| Compound | Space group | Case | Functional | Remark | Result |
|---|---|---|---|---|---|
| wurtzite GaN | P63mc | Mn on Ga's site next to a vacancy of Ga, charge +2, spin 5/2, about Cs symmetry, nucleus: Ga with 4 N at 1.92 to 2.00 Å, 3.17 Å from the atom with the most spin, mean of 2 alike | hybrid DFT (HSE06) | a state with opposed spins is lower; the ground state is unsure | quadrupole coupling eQVzz/h of ⁶⁹Ga 28.0 MHz; field-gradient asymmetry η 0.23; net spin on the atom (in its Voronoi cell) 0.009 electrons; net s spin on the atom (in its PAW sphere) 0.004 electrons; net p spin on the atom (in its PAW sphere) 0.007 electrons; net d spin on the atom (in its PAW sphere) -0.001 electrons |
| beta-Ga2O3 | C2/m | Be on Ga's site next to Be on Ga's site, charge -1, spin 1/2, on the Ga site with 4 O at a mean 1.84 Å and the Ga site with 4 O at a mean 1.84 Å, about Cs symmetry, nucleus: Ga with 4 O at 1.83 to 1.87 Å, 3.45 Å from the atom with the most spin, mean of 2 alike | r2SCAN on HSE06 geometries | - | quadrupole coupling eQVzz/h of ⁶⁹Ga 18.1 MHz; net spin on the atom (in its Voronoi cell) -0.001 electrons |